DFT results

compound	case	method	remark	¹¹⁵In quadrupolar coupling constant C_Q [MHz]
low-density a-InGaZnO4 (ρ = 5.24 g/cm³)	In atom (bonded to 5 O at 2.05 to 2.64 Å), pristine, quenched model 4	LAK on r2SCAN geometries	such values missed their lab check, which had only other elements; a learned potential made the glass; the sign means little, as η is near 1	-212